InAgOS (P2₁/c, monoclinic), on the lattice of AgGaOS
functional: HSE03
strong-absorption onset (α = 10 μm⁻¹): 2.950 eV
R(589 nm): 22.99 %
real refractive index (589 nm): 2.787
extinction coefficient k at 589 nm: 0.370
real refractive index (193 nm): 1.894
extinction coefficient k at 193 nm: 1.646

K2Au2TiSe4 (C222)
functional: HSE06
strong-absorption onset (α = 10 μm⁻¹): 2.627 eV
R(589 nm): 22.62 %
real refractive index (589 nm): 2.814
extinction coefficient k at 589 nm: 0.005
real refractive index (193 nm): 1.931
extinction coefficient k at 193 nm: 1.201

VNbCaO₆ (Cm, monoclinic)
functional: PBEsol
strong-absorption onset (α = 10 μm⁻¹): 2.760 eV
real refractive index (589 nm): 2.622
extinction coefficient k at 589 nm: 0.000
real refractive index (193 nm): 1.897

BaCu3InS4 (Ama2)
functional: r2SCAN
strong-absorption onset (α = 10 μm⁻¹): 2.308 eV
R(589 nm): 26.66 %
real refractive index (589 nm): 3.099
extinction coefficient k at 589 nm: 0.318
real refractive index (193 nm): 2.052
extinction coefficient k at 193 nm: 1.564

Na2AlH5 (P4/mmm), +3.6% biaxial strain in the (110) plane
functional: EV93
strong-absorption onset (α = 10 μm⁻¹): 5.208 eV
R(589 nm): 6.998 %
real refractive index (589 nm): 1.719
extinction coefficient k at 589 nm: 0.000
real refractive index (193 nm): 2.513
extinction coefficient k at 193 nm: 0.901

MgCd2HgS4 (I-42m), -0.8% uniaxial strain along [100]
functional: r2SCAN
strong-absorption onset (α = 10 μm⁻¹): 2.981 eV
R(589 nm): 19.84 %
real refractive index (589 nm): 2.580
extinction coefficient k at 589 nm: 0.241
real refractive index (193 nm): 2.422
extinction coefficient k at 193 nm: 1.383

TaVP2O10 (P4mm), at 6 GPa
functional: DD-RSH-CAM
strong-absorption onset (α = 10 μm⁻¹): 4.867 eV
R(589 nm): 10.28 %
real refractive index (589 nm): 1.944
extinction coefficient k at 589 nm: 0.000
real refractive index (193 nm): 2.195
extinction coefficient k at 193 nm: 0.838

2H-GaAs, +1.8% shear strain between [0001] and [1-100]
functional: v2-sregTM
strong-absorption onset (α = 10 μm⁻¹): 2.252 eV
R(589 nm): 37.30 %
real refractive index (589 nm): 4.114
extinction coefficient k at 589 nm: 0.306
real refractive index (193 nm): 1.073
extinction coefficient k at 193 nm: 2.645
expt.: unstrained GaAs (zincblende, F-43m): refractive index 3.4 (300 K)

PbN₃I (P2₁/m, monoclinic)
functional: LAK
strong-absorption onset (α = 10 μm⁻¹): 3.037 eV
R(589 nm): 21.18 %
real refractive index (589 nm): 2.705
extinction coefficient k at 589 nm: 0.000
real refractive index (193 nm): 1.476
extinction coefficient k at 193 nm: 1.490

Pb2Hg4SSe5 (P3m1)
functional: HSE06
strong-absorption onset (α = 10 μm⁻¹): 1.969 eV
R(589 nm): 29.82 %
real refractive index (589 nm): 3.268
extinction coefficient k at 589 nm: 0.641
real refractive index (193 nm): 1.856
extinction coefficient k at 193 nm: 1.418

ZnHgMg₂S₄ (Cm, monoclinic), +1.5% biaxial strain in the (010) plane
functional: HSE06
strong-absorption onset (α = 10 μm⁻¹): 3.569 eV
R(589 nm): 15.95 %
real refractive index (589 nm): 2.330
extinction coefficient k at 589 nm: 0.001
real refractive index (193 nm): 2.770
extinction coefficient k at 193 nm: 0.896

Pb₅Sr₃O₈ (I4mm, tetragonal), on the lattice of Ba3Pb5O8
functional: HSE06
strong-absorption onset (α = 10 μm⁻¹): 3.189 eV
R(589 nm): 17.51 %
real refractive index (589 nm): 2.439
extinction coefficient k at 589 nm: 0.000
real refractive index (193 nm): 1.970
extinction coefficient k at 193 nm: 1.569

AlAsSiS (P3m1, trigonal), -1% biaxial strain in the (0001) plane
functional: HSE06+D3
strong-absorption onset (α = 10 μm⁻¹): 3.296 eV
R(589 nm): 22.69 %
real refractive index (589 nm): 2.819
extinction coefficient k at 589 nm: 0.000
real refractive index (193 nm): 2.271
extinction coefficient k at 193 nm: 2.051

MgHF (Pmn2₁, orthorhombic)
functional: HSE06
strong-absorption onset (α = 10 μm⁻¹): 6.829 eV
R(589 nm): 4.547 %
real refractive index (589 nm): 1.542
extinction coefficient k at 589 nm: 0.000
real refractive index (193 nm): 1.929
extinction coefficient k at 193 nm: 0.007

C2N2S (Cmce)
functional: optPBE-vdW
strong-absorption onset (α = 10 μm⁻¹): 4.928 eV
R(589 nm): 8.695 %
real refractive index (589 nm): 1.836
extinction coefficient k at 589 nm: 0.000
real refractive index (193 nm): 2.585
extinction coefficient k at 193 nm: 1.612

Cu2SnZnO4 (P2/m), at 16 GPa
functional: PBEsol
strong-absorption onset (α = 10 μm⁻¹): 2.736 eV
R(589 nm): 22.64 %
real refractive index (589 nm): 2.812
extinction coefficient k at 589 nm: 0.089
real refractive index (193 nm): 1.796
extinction coefficient k at 193 nm: 0.805

CsCl-type SrTe (Pm3̄m, cubic), at 2 GPa
functional: r2SCAN
strong-absorption onset (α = 10 μm⁻¹): 2.194 eV
R(589 nm): 28.54 %
real refractive index (589 nm): 3.243
extinction coefficient k at 589 nm: 0.387
real refractive index (193 nm): 1.708
extinction coefficient k at 193 nm: 1.895
expt.: SrTe (Fm-3m) at ambient pressure: refractive index 2.408 (at 589 nm)

AlInB₂N₄ (P3m1, trigonal)
functional: GW (G0W0 from r2SCAN)
strong-absorption onset (α = 10 μm⁻¹): 4.489 eV
R(589 nm): 17.47 %
real refractive index (589 nm): 2.435
extinction coefficient k at 589 nm: 0.050
real refractive index (193 nm): 2.559
extinction coefficient k at 193 nm: 0.503

HgGeS (P3m1, trigonal)
functional: r2SCAN+rVV10
strong-absorption onset (α = 10 μm⁻¹): 1.616 eV
R(589 nm): 39.01 %
real refractive index (589 nm): 3.559
extinction coefficient k at 589 nm: 1.599
real refractive index (193 nm): 1.509
extinction coefficient k at 193 nm: 2.269

Cd3HgS4 (R3m), +3% biaxial strain in the (11-20) plane, other dimensions held
functional: PBEsol
strong-absorption onset (α = 10 μm⁻¹): 2.092 eV
R(589 nm): 23.86 %
real refractive index (589 nm): 2.818
extinction coefficient k at 589 nm: 0.475
real refractive index (193 nm): 1.962
extinction coefficient k at 193 nm: 1.432

Sn₃TiS₆Se₂ (R3̄m, rhombohedral)
functional: HSEsol
strong-absorption onset (α = 10 μm⁻¹): 1.657 eV
R(589 nm): 30.34 %
real refractive index (589 nm): 3.231
extinction coefficient k at 589 nm: 0.808
real refractive index (193 nm): 2.243
extinction coefficient k at 193 nm: 2.125

AuSbS₂ (Pnma, orthorhombic)
functional: HSE06+D3
strong-absorption onset (α = 10 μm⁻¹): 2.194 eV
R(589 nm): 36.77 %
real refractive index (589 nm): 4.058
extinction coefficient k at 589 nm: 0.297
real refractive index (193 nm): 2.039
extinction coefficient k at 193 nm: 1.777

Sn₂Hg₂S₃Te (Cm, monoclinic)
functional: r2SCAN
strong-absorption onset (α = 10 μm⁻¹): 1.060 eV
R(589 nm): 37.74 %
real refractive index (589 nm): 3.284
extinction coefficient k at 589 nm: 1.657
real refractive index (193 nm): 1.234
extinction coefficient k at 193 nm: 1.808

Zn₅STe₄ (I4̄, tetragonal)
functional: GW (G0W0 from r2SCAN)
strong-absorption onset (α = 10 μm⁻¹): 3.506 eV
R(589 nm): 22.90 %
real refractive index (589 nm): 2.836
extinction coefficient k at 589 nm: 0.000
real refractive index (193 nm): 2.030
extinction coefficient k at 193 nm: 2.374

In₂NiO₄ (Imma, orthorhombic)
functional: r2SCAN
strong-absorption onset (α = 10 μm⁻¹): 2.613 eV
R(589 nm): 16.71 %
real refractive index (589 nm): 2.378
extinction coefficient k at 589 nm: 0.100
real refractive index (193 nm): 1.681
extinction coefficient k at 193 nm: 0.823

AgBC₄N₄ (P4̄3m, cubic), +0.8% biaxial strain in the (001) plane
functional: GAM
strong-absorption onset (α = 10 μm⁻¹): 4.722 eV
R(589 nm): 6.250 %
real refractive index (589 nm): 1.667
extinction coefficient k at 589 nm: 0.000
real refractive index (193 nm): 2.008
extinction coefficient k at 193 nm: 0.014

AlLiSe₂ (Fdd2, orthorhombic)
functional: PBEsol
strong-absorption onset (α = 10 μm⁻¹): 3.791 eV
R(589 nm): 19.08 %
real refractive index (589 nm): 2.551
extinction coefficient k at 589 nm: 0.000
real refractive index (193 nm): 2.183
extinction coefficient k at 193 nm: 1.949

InScY₂O₆ (R3̄, rhombohedral)
functional: r2SCAN
strong-absorption onset (α = 10 μm⁻¹): 5.506 eV
R(589 nm): 11.76 %
real refractive index (589 nm): 2.044
extinction coefficient k at 589 nm: 0.000
real refractive index (193 nm): 2.783
extinction coefficient k at 193 nm: 1.027

Zn₂HgPbTe₄ (P3m1, trigonal)
functional: HSE06
strong-absorption onset (α = 10 μm⁻¹): 1.931 eV
R(589 nm): 29.60 %
real refractive index (589 nm): 3.214
extinction coefficient k at 589 nm: 0.709
real refractive index (193 nm): 1.698
extinction coefficient k at 193 nm: 2.032

AgLaCaSe₃ (P2₁/m, monoclinic)
functional: r2SCAN
strong-absorption onset (α = 10 μm⁻¹): 2.812 eV
R(589 nm): 25.01 %
real refractive index (589 nm): 2.998
extinction coefficient k at 589 nm: 0.079
real refractive index (193 nm): 2.004
extinction coefficient k at 193 nm: 1.812

BiZnMgSbN₄ (Pc, monoclinic), +2% biaxial strain in the (001) plane, other dimensions held
functional: DSH
strong-absorption onset (α = 10 μm⁻¹): 2.433 eV
R(589 nm): 27.53 %
real refractive index (589 nm): 3.208
extinction coefficient k at 589 nm: 0.000
real refractive index (193 nm): 2.119
extinction coefficient k at 193 nm: 1.523

scrutinyite-type SnO₂, +2.4% uniaxial strain along [001]
functional: LAK
strong-absorption onset (α = 10 μm⁻¹): 4.419 eV
R(589 nm): 10.98 %
real refractive index (589 nm): 1.991
extinction coefficient k at 589 nm: 0.000
real refractive index (193 nm): 2.169
extinction coefficient k at 193 nm: 0.461
expt.: unstrained SnO2 (rutile, P42/mnm): refractive index 2 (approximate)